## gas-phase ion-pair formation e⁻ + Sn(OH)(iPr-amd) → Sn(OH)⁻ + iPr-amd⁺ (rearranged) + e⁻, iPr-amd: N,N'-diisopropylacetamidinato
ωB97M-V//ωB97X-D3(BJ) results
remark: not checked against measurements
thermodynamic energy threshold E_thr at 0 K: 8.29 eV

## gas-phase ion-pair formation e⁻ + W(CO)4(PMe3) → W(CO)4⁻ + PMe3⁺ + e⁻
r²SCAN-D4//ωB97X-D3(BJ) results
remark: not checked against measurements
thermodynamic energy threshold E_thr at 0 K: 7.59 eV

## gas-phase dissociative ionization e⁻ + PMe2(OtBu) → PMe2⁺ + OtBu + 2 e⁻
CCSD(T)//ωB97X-D3(BJ) results
remark: not checked against measurements
thermodynamic energy threshold E_thr at 0 K: 11.68 eV

## the gas-phase dissociative electron attachment e⁻ + W(CO)4(NMe3) → W(CO)3(NMe3)⁻ + CO
PBE0-D3(BJ)//ωB97X-D3(BJ) results
remark: not checked against measurements
thermodynamic energy threshold E_thr at 0 K: 1.01 eV